Q: What does r²SCAN give for Ca$_6$AuGa$_5$ intermetallic (Cmmm, No. 65)?
A: The mean interband ε2 from 800 to 2500 nm is 25.

Q: What does r²SCAN give for TaRuGa intermetallic (P$\bar{6}$2m, No. 189)?
A: The mean interband ε2 from 800 to 2500 nm is 17.

Task: estimate the r²SCAN result for CaIrGa$_2$Al$_2$ intermetallic (Pmma, No. 51).
Answer: mean interband ε2 from 800 to 2500 nm 16

Q: What does r²SCAN give for BaSi$_3$ (barium silicide) (P6$_3$/mmc, No. 194)?
A: The mean interband ε2 from 800 to 2500 nm is 8.1.

Q: What does r²SCAN give for TiZn$_6$ intermetallic (R$\bar{3}$m, No. 166)?
A: The mean interband ε2 from 800 to 2500 nm is 27.

Q: What does r²SCAN give for SrAu10Sn (Pmmm)?
A: The mean interband ε2 from 800 to 2500 nm is 44.

Q: What does r²SCAN give for Ti6Ir2N (C2/m)?
A: The mean interband ε2 from 800 to 2500 nm is 36.

Q: What does r²SCAN give for CrCuAl$_2$ intermetallic (P4/mmm, No. 123)?
A: The mean interband ε2 from 800 to 2500 nm is 29.

Task: estimate the r²SCAN+rVV10 result for MnTeS (P3m1, No. 156).
Answer: mean interband ε2 from 800 to 2500 nm 16

Task: estimate the r²SCAN result for HfNiGa (P-62m).
Answer: mean interband ε2 from 800 to 2500 nm 22

Q: What does r²SCAN give for HfPd$_8$Sb$_2$ (hafnium palladium antimonide) (Immm, No. 71)?
A: The mean interband ε2 from 800 to 2500 nm is 38.

Task: estimate the r²SCAN result for La$_2$Pd$_3$Si$_5$ (lanthanum palladium silicide) (Ibam, No. 72).
Answer: mean interband ε2 from 800 to 2500 nm 35

Task: estimate the r²SCAN result for CaCo$_2$Zn intermetallic (R3m, No. 160).
Answer: mean interband ε2 from 800 to 2500 nm 24

Q: What does r²SCAN give for Rh$_5$Zn$_2$Al intermetallic (I4/mmm, No. 139)?
A: The mean interband ε2 from 800 to 2500 nm is 53.

Q: What does r²SCAN give for MgFeIr$_4$Ga$_2$ intermetallic (P4/mmm, No. 123)?
A: The mean interband ε2 from 800 to 2500 nm is 19.

Task: estimate the r²SCAN result for SrCo$_2$Al$_9$ intermetallic (I4$_1$/amd, No. 141).
Answer: mean interband ε2 from 800 to 2500 nm 43

Task: estimate the r²SCAN result for HoPdSn intermetallic (Pnma, No. 62).
Answer: mean interband ε2 from 800 to 2500 nm 19

Task: estimate the r²SCAN result for Y$_3$Rh$_9$Sn$_3$B$_2$ (yttrium rhodium tin boride) (P$\bar{6}$2m, No. 189).
Answer: mean interband ε2 from 800 to 2500 nm 32

Task: estimate the r²SCAN result for Zr4C2PS (P-6m2).
Answer: mean interband ε2 from 800 to 2500 nm 21

Task: estimate the r²SCAN+rVV10 result for Ta$_2$IrTe$_6$ (tantalum iridium telluride) (C2/m, No. 12).
Answer: mean interband ε2 from 800 to 2500 nm 23

Task: estimate the r²SCAN result for HfZrCu$_4$Al$_2$ intermetallic (P$\bar{6}$m2, No. 187).
Answer: mean interband ε2 from 800 to 2500 nm 19

Q: What does r²SCAN+rVV10 give for LaCoSn$_2$Bi intermetallic (P4/mmm, No. 123)?
A: The mean interband ε2 from 800 to 2500 nm is 32.

Task: estimate the r²SCAN result for YGaAl2 (Cmcm).
Answer: mean interband ε2 from 800 to 2500 nm 32

Q: What does r²SCAN give for Ti$_2$CSe (P6$_3$/mmc, No. 194)?
A: The mean interband ε2 from 800 to 2500 nm is 36.

Task: estimate the r²SCAN result for Cu$_9$Au$_2$Zn intermetallic (P4/mmm, No. 123).
Answer: mean interband ε2 from 800 to 2500 nm 17

Task: estimate the r²SCAN result for Sr2PdGe3 (Fmmm).
Answer: mean interband ε2 from 800 to 2500 nm 17

Q: What does r²SCAN give for Mg$_9$Cu$_2$Al$_3$Si$_7$ (magnesium copper aluminum silicide) (P$\bar{6}$, No. 174)?
A: The mean interband ε2 from 800 to 2500 nm is 13.

Task: estimate the r²SCAN result for Pd$_6$BiSe$_2$ (palladium bismuth selenide) (I4mm, No. 107).
Answer: mean interband ε2 from 800 to 2500 nm 37

Q: What does r²SCAN give for Ba$_2$Zn$_4$SnSi$_3$ (barium zinc tin silicide) (P4mm, No. 99)?
A: The mean interband ε2 from 800 to 2500 nm is 16.

Task: estimate the r²SCAN result for Zr2Ni2Sn (P42/mnm).
Answer: mean interband ε2 from 800 to 2500 nm 39

Task: estimate the r²SCAN result for La$_3$GeC (Pmc2$_1$, No. 26).
Answer: mean interband ε2 from 800 to 2500 nm 14

Q: What does r²SCAN give for Zr2AuGa2 (P4/mbm)?
A: The mean interband ε2 from 800 to 2500 nm is 28.